{"formula": "the reaction Cu(hfac)(cod)* → Cu(cod)* + hfac* on Al-terminated θ-CuAl2(001) precovered with 21.9 Cu per nm²", "case": "1.83 nm² cell, cod: 1,5-cyclooctadiene, hfac: hexafluoroacetylacetonate", "xc": "rev-vdW-DF2", "remark": "the saddle has no imaginary mode on a rigid slab; the surface itself rearranges; counts from the reactant's rearranged layer; the layer is metastable; an earlier saddle may be higher", "Cu-O distance in the transition state (breaking bond) [Å]": 2.88, "net Bader charge on the adsorbate in the transition state [e]": -0.53, "zero-point correction to the forward barrier [eV]": 0.01}